DFT results

Compound & Symmetry & Functional & Remark & Formation energy [eV atom⁻¹] \\
\hline
TiS₅ & Cmcm, #63 & r2SCAN & doubtful: it includes the strain energy of another functional's geometry & -0.68 \\
MnNi₄Ge & C2/m, #12 & r2SCAN+rVV10 & doubtful: it includes the strain energy of another functional's geometry & -0.21 \\
Sr₄Pb₄S₄Te₃Se & R3m, #160 & r2SCAN & - & -1.41 \\
Hf3TaS2Se6 & P2/m & r2SCAN+D3(BJ) & - & -1.45 \\